{"formula": "GeNi₅", "case": "thin film exposing the (100) face, about 11 Å thick, with Pd for the outermost Ni", "xc": "PBEsol", "nearest-neighbor distance averaged over all atoms [Å]": 2.445, "separation of the outermost nuclei along the surface normal [Å]": 10.12, "first-neighbor distance from a substitutional site to the film's host atoms [Å]": 2.548}
{"formula": "Co2NiCu3", "sg": "P3m1", "xc": "PBEsol", "E_f [eV per atom]": 0.1}